Calculated properties

Q: What does DFT (r2SCAN) give for filled skutterudite LaPt₄Ge₁₂?
A: The total magnetic moment per atom is 0.0 μB/atom.